Simulation summary

baddeleyite (zirconia), (La_Zr–Ta_Zr) defect complex, charge +1, spin 1/2, about C1 symmetry, nucleus: Zr with 7 O at 2.01 to 2.38 Å, 2.22 Å from the atom with the most spin
functional: DD-PBE0 on HSE06 geometries
remark: hardly checked against measurements for such a metal; a lower, rearranged state exists; the isotropic part is numerically unsure by about 3 MHz; the isotropic part lacks core polarization
⁹¹Zr isotropic hyperfine coupling constant: 2.17 MHz